Calculated properties

PBEsol predicts that Al₂Mn₆ScGe₄ (space group P6̄m2) (alternating spin-up and spin-down (101̄1) planes) has a DOS near EF (about ±0.4 eV) of 0.921 states/eV per atom, a maximum site-projected spin moment of 1.452 Bohr magnetons and an energy relative to the FM-initialized state of 47.59 meV per Mn atom. rVV10 gives V₂WTaS₈ (space group P3m1) a DOS near EF (about ±0.4 eV) of 0.392 states/eV per atom, a spin polarization near EF of -22.72 %, a GH of 28.75 GPa, an E_Hill of 73.26 GPa, a c11 of 185.9 GPa and a c12 of 56.20 GPa. r2SCAN+rVV10 gives Al₆Co₅ (space group Immm) (+1.6% uniaxial deformation along [100], cell otherwise fixed) a DOS near EF (about ±0.4 eV) of 0.403 states/eV per atom. PBEsol predicts that Sc9Al3O2 (space group P-3m1) (remark: doubtful: the average over energy may be far from the value at the Fermi level itself, and can even change the other way) has a DOS near EF (about ±0.4 eV) of 0.845 states/eV per atom.